boundary diffusion of F in hcp Ru along the (20-21)[1-210] symmetric tilt boundary was studied in GGA-PBEsol (remark: the same calculation in r2SCAN missed its lab check), where its energy of F in the substitutional position above its ground-state configuration there equals 0.00 eV, its energy of the F–vacancy pair on the Ru lattice sites above the F ground-state configuration there equals 1.22 eV and its energy of F in the interstitial position above its ground-state configuration there equals 1.34 eV.
Within r2SCAN+rVV10, a single Mn adatom on W(110) under 1.5% of biaxial compression is found to have an adatom–W bond length (shortest) at the most stable site of 2.60 angstrom, an adatom height at the lowest-energy site, relative to the outermost atom of the clean surface of 2.06 angstrom, a QTAIM (Bader) charge at the minimum-energy site of 0.32 e and an adatom local spin magnetic moment, magnitude, by Hirshfeld analysis at the energetically most favorable site of 4.26 μB.
Within r2SCAN+rVV10//rev-vdW-DF2, the reaction AlH3(N(CH3)3)* → AlH3* + N(CH3)3* on Al/Rh-terminated RhAl(110) precovered with 15.8 Al per nm² (surface cell area 1.01 nm²) (remark: the same calculation in rev-vdW-DF2 missed its lab check on clean surfaces' barriers; the barrier may be too high, as the path starts above the reactants' lowest state; the surface itself rearranges) is found to have a transition-state energy relative to the gas-phase reactant of -0.35 eV and a change in apparent activation energy relative to the clean surface, both measured from the gas phase of 2.28 eV.
Within r2SCAN meta-GGA, a Zn atom (bonded to 4 O at 1.96 to 2.12 Å) (the lower in coupling of 2 such) in gallium zinc oxide (amorphous, 1 Ga per 5 Zn) (quenched sample no. 4, free of defects) (remark: such values missed their lab check; a learned potential made the glass) is found to have a C_Q(⁶⁷Zn) of 21.9 MHz and an asymmetry parameter of the nuclear quadrupole interaction of 0.85.
V_O near the orthorhombic HfO2(100)/amorphous SiO2 interface (4.4 Å from interface 1 in a-SiO2, coordinated by 2 Si) was studied in TASK (remark: one site in one model; not converged with the cell's size; the same calculation in HSE06 missed its lab check), where its disproportionation energy U_eff for 2 D^q → D^(q+1) + D^(q−1), q = +1 equals 0.02 eV.
Within r2SCAN meta-GGA, a V_Ge center in the near-interface region of SiO2-on-Si0.5Ge0.5(001) with Si0.5Ge0.5 strained in plane to Si (3.3 Å inside the Si0.5Ge0.5 at interface 2, a site bonded to 2 Ge and 2 Si, Fermi level at Si0.5Ge0.5 VBM, with Ge as reservoir) (remark: one site in one model; not converged with the cell's size; not checked against measurements) is found to have a defect formation energy E_f for q = +1 of 3.68 eV.
the aqueous cleavage of the Ge-O bond of Ge(OGeH3)2(OH)-OGeH3 (a cluster model of GeO2) by acid hydrolysis with H3O⁺ (3 further explicit waters, etchant at 1 mol/L, associative path) was studied in ωB97M-V/SMD//B3LYP-D4 (remark: this method missed its lab check; probably too high, as the hydronium must stay beside the bond), where its electronic energy ΔE of the fourth reaction intermediate (adduct) referenced to infinitely separated reactants equals -33.4 kJ/mol, its electronic energy of the third transition state (Ge–O bond breaking) with respect to the separated reactants equals -32.2 kJ/mol and its electronic energy ΔE of the product complex referenced to the free reactants equals -44.5 kJ/mol.
Within r2SCAN+rVV10, an unsupported 5-cation-layer ZrO2 (101) slab cleaved from the tetragonal P42/nmc phase (4 O replaced with 4 NH per face per 45 Å² surface unit cell, indices based on a 3.6 × 3.6 × 5.2 Å unit cell) (remark: not checked against measurements; sensitive to the arrangement of H) is found to have an absolute electrostatic potential energy difference between the vacuum regions on either side of the slab of 0.06 eV.
An O atom (neighbours Zn at 1.92 Å (which has 4 O), Zn at 1.99 Å (4 O), Zn at 2.07 Å (5 O), In at 2.14 Å (5 O)) in non-crystalline In–Ga–Zn oxide with [In]:[Ga]:[Zn] = 1:3:6 (no defects, quench #7, broadening = 1 eV, energy calibrated to expt. ZnO peak) was studied in r2SCAN with a full core hole (remark: such values missed their lab check; a learned potential made the glass), where its X-ray absorption onset E_onset at the O K edge (0.25 Mb criterion) equals 531.92 eV, its absorption-weighted mean photon energy ⟨E⟩ at the O K edge from 528 to 548 eV equals 538.63 eV, its E_peak (O K-edge XAS, peak 1 of 3) equals 533.9 eV, its energy of the 2nd of 3 maxima in the oxygen K-edge X-ray absorption spectrum equals 536.5 eV and its energy of the 3rd of 3 absorption maxima at the oxygen K edge equals 541.8 eV.
Within r2SCAN meta-GGA, an O atom (bonded to 2 In and 2 Zn; 3.33 Å from the defect) at interstitial H (charge -1; as H on metal; nearest metals Zn at 1.6 Å, In at 1.9 Å, In at 2.3 Å, Zn at 3.0 Å and Zn at 3.5 Å) in non-crystalline In–Ga–Zn oxide with [In]:[Ga]:[Zn] = 3:1:1 (remark: not checked against measurements; a learned potential made the glass; usually not the lowest form at this charge; without the cell's charged background, about 0.2 eV higher per unit of positive charge; with the core hole its sign may differ) is found to have an initial-state contribution to the O 1s binding energy shift from the average over O atoms in the defect-free film of -0.12 eV and a change in the atom's initial-state O 1s binding energy on introducing the defect of -0.10 eV.
Within HSE06 on r2SCAN geometries, an O atom (neighbours Ga at 1.81 Å (which has 4 O), In at 2.10 Å (6 O), In at 2.27 Å (5 O); 3.37 Å from the defect) at an O vacancy (charge 0; the missing O was bonded to 4 In; nearest metals In at 1.8 Å, In at 1.9 Å, In at 1.9 Å, In at 3.6 Å and In at 3.7 Å) in amorphous In-Ga-Zn oxide (In:Ga:Zn = 5:1:3) (remark: such values missed their lab check; a learned potential made the glass) is found to have a ¹⁷O quadrupole coupling C_Q (eQV_zz/h) of 5.86 MHz and an asymmetry parameter of the nuclear quadrupole interaction of 0.58.
An O atom (bonded to 2 In and 2 Zn; 3.98 Å from the defect) at interstitial H (charge -1; as a hydroxyl; nearest metals Zn at 2.2 Å, Ga at 2.2 Å, In at 2.7 Å, Zn at 2.8 Å and Ga at 3.1 Å) in non-crystalline In–Ga–Zn oxide with [In]:[Ga]:[Zn] = 1:2:1 was studied in HSE06 on r2SCAN geometries (remark: such values missed their lab check; a learned potential made the glass; metals trap two of the electrons, and in HSE06 such forms are almost never as stable as charge +1), where its ¹⁷O quadrupole coupling C_Q (eQV_zz/h) equals -2.21 MHz.
The reaction Hf-O + HBr → Hf-Br + H-O of one molecule with one Hf-O bond in Hf2Si2O5N2 with an amorphous structure (site picked for a low product: 2.24 Å bond, attacked Hf coordinated by 6 O, leaving O coordinated by 1 Si and 2 Hf at 98°, 142° to the bond) was studied in r2SCAN on r2SCAN+rVV10 geometries (remark: the same calculation in r2SCAN+rVV10 missed its lab check on reaction energies; a learned potential made the glass; other bonds change too; the search is unsure in glasses with a metal; the molecule splits at another bond first), where its reaction energy relative to the gas-phase molecule and the pristine glass (negative = exothermic) equals -0.82 eV.
Within rev-vdW-DF2, Ir(CH2CHCH) adsorbed on Si-terminated IrSi(011) (axes b < a < c) carrying 15.3 preadsorbed Si per nm² (surface cell area 1.57 nm²) (remark: the surface itself rearranges; the layer is metastable) is found to have a Bader net charge Q_ads of -1.97 e, a work function shift upon adsorption of -0.13 eV and a highest adsorbate normal-mode frequency (harmonic approximation) of 3075 cm-1.
a single Mg adatom at a triangular-microfacet step edge (B step) on the (111) face of Ir was studied in r2SCAN+rVV10 (remark: the program warned about an electronic state), where its ΔE(terrace → step foot) equals -0.692 eV.
a regular Hf-O bond near the interface of HfO2 on GaAs(110) (1.8 Å into the amorphous HfO2 from interface 1, the upper (110) face of GaAs against HfO2, total charge 0, reaction: Hf-O + H2 → Hf-H + H-O) was studied in r2SCAN meta-GGA (remark: one path at one site in one model; the reactants have a lower arrangement; not checked against measurements), where its IS energy referenced to the separated reactants, neutral site and gas-phase H2 equals 0.51 eV.
gaseous GeF4(PH3) (name: tetrafluoro(phosphine)germanium) was studied in binary-encounter-Bethe (BEB) theory on G0W0 levels//ωB97X-D3(BJ) (remark: not checked against measurements), where its electron energy at which the ionization cross section peaks equals 97 eV.
the gas-phase dissociation TiPh(OMe)3⁻ → TiPh(OMe)2 + OCH3⁻ was studied in ωB97M-V//ωB97X-D3(BJ) (remark: not checked against measurements), where its reaction energy for dissociation at 0 K equals 3.45 eV.
H2O2-induced Si–C bond oxidation in aqueous medium for a cluster mimicking low-k SiOC:H (Si(OSiH3)(OH)2-CH3) (1 M etchant, +3 explicit H2O, multi-step oxidation) was studied in r2SCAN-D4/SMD//B3LYP-D4 (remark: this method missed its lab check), where its free energy of activation ΔG_act (25 °C, max. rise from reactants or any prior minimum) equals 113.6 kJ/mol and its log10(k_Eyring/s⁻¹) per bond at 25 °C with 1 mol/L etchant equals -7.1.
Mn at the coincidence interface of Ir(111) with Ti(0001) (one solute atom per 1.02 nm², matched at 16:13 surface cells, rotated by 13.9°, Ti strained by 2.7% and 2.7%) was studied in r2SCAN meta-GGA (remark: not checked against measurements; an idealized interface, with no sites tried inside the Ti; the interface's composition is only metastable; a lower structure may exist), where its lowest segregation energy, referenced to a substitutional site in bulk Ir (negative values favour segregation) equals -0.03 eV.
an antiparallel bilayer of GeI2 sliding from AbC AcB to AbC BaC stacking (sites lettered from the bottom, anions in capitals) was studied in optB86b-vdW (remark: not checked against measurements; sensitive to the choice of valence shells), where its interlayer binding energy equals 16.46 meV/Å^2, its barrier to relative in-plane translation of the layers equals 17.15 meV per unit cell, its barrier height per unit area along the sliding path equals 1.115 meV/Å^2 and its ideal interlayer shear strength equals 235 MPa.
Within r2SCAN+rVV10//rev-vdW-DF2, the surface dissociation step HfI2* + * → HfI* + I* on Hf/N-terminated HfN(100) (remark: the same calculation in rev-vdW-DF2 missed its lab check; the saddle has no imaginary mode on a rigid slab) is found to have an activation energy from the adsorbed reactant of 0.70 eV.
An Au_Si center in 3C-silicon carbide in F-43m, No. 216 (3C polytype, charge +2, spin 1/2, about C3v symmetry, nucleus: Si with 4 C at 1.88 to 1.89 Å, 3.43 Å from the atom with the most spin, mean of 3 alike) was studied in PBEsol on HSE06 geometries (remark: the isotropic part lacks core polarization), where its ²⁹Si isotropic hyperfine coupling constant equals 2.36 MHz and its b(²⁹Si) (A∥ = a + 2b) equals -0.19 MHz.
An O atom (of a hydroxyl; neighbours Zn at 1.95 Å (which has 4 O), Zn at 2.07 Å (4 O), Zn at 2.17 Å (4 O); H at 1.011 Å; 1.01 Å from the defect) at interstitial H (charge +1; as a hydroxyl; nearest metals Zn at 2.3 Å, Zn at 2.4 Å, Zn at 2.8 Å, Zn at 2.8 Å and Zn at 2.8 Å) in indium zinc oxide (amorphous, 1 In per 5 Zn) was studied in r2SCAN with half a core hole (remark: such values missed their lab check; a learned potential made the glass), where its shift in the O K-edge absorption threshold with respect to the same atom without the defect equals 1.73 eV and its ΔE_centroid (O K-edge XAS, relative to the same atom without the defect) equals 1.62 eV.